First-principles data

Formula; Symmetry; Method; Remark; Result
CrSiO2F2; Cmcm; r2SCAN+rVV10; -; calculated energy gap 2.59 eV
orthorhombic Pd3Rb2S4; Fmmm, No. 69; DFT (PBE); -; net spin moment 0.00 μB per atom
tetragonal LiSe2Tl; P-4m2, No. 115; hybrid DFT (HSE06); -; calculated Eg (direct) 1.15 eV
monoclinic B11C3Li2; Cm, No. 8; DFT (r2SCAN); the magnetic order is undecided; "largest local moment 0.16 μ_B; Js 0.07 T; unsigned degree of spin polarisation at EF 20 %; FM stabilisation energy against the most favourable competing order 5 meV per magnetic atom"